Calculated properties

With r2SCANh, we obtain for B16Cu15HOSe31 in P1 a calculated density of 5.56 g/cm³.

Calculations on Y11N13 in P4/mmm with r²SCAN yield a calculated density of 5.25 g/cm³ and a cohesive energy Ec of 6.23 eV per atom.

In experiments on Cs2O4U (I4/mmm), the density is 6.59 g/cm³ (ceramic, 298 K, theoretical density from X-ray lattice parameters, spark plasma sintered sample, powder XRD). Calculations on Cs2O4U in I4/mmm with r2SCAN+rVV10 yield a calculated density of 6.65 g/cm³, an energy relative to the most stable decomposition products of -107 meV per atom and a cohesive energy Ec of 5.59 eV per atom.

Calculations on Cs2MgSe4Sn in I-42m with r2SCAN+rVV10 yield a calculated density of 4.64 g/cm³, an energy relative to the most stable decomposition products of 11 meV per atom and a cohesive energy Ec of 3.40 eV per atom.